Within r²SCAN, an O atom (bonded to 1 Ga and 2 Zn; 3.94 Å from the defect) at interstitial H (charge -1; as a hydroxyl; nearest metals Zn at 2.5 Å, Ga at 2.7 Å, Ga at 2.8 Å, Zn at 2.8 Å and In at 2.9 Å) in amorphous InGaZnO4 generated with a cooling rate of 3 K/ps (remark: such values missed their lab check; a learned potential made the glass; metals trap two of the electrons, and in HSE06 such forms are almost never as stable as charge +1) is found to have a quadrupole coupling C_Q of ¹⁷O of 5.14 MHz and a field-gradient asymmetry η of 0.10.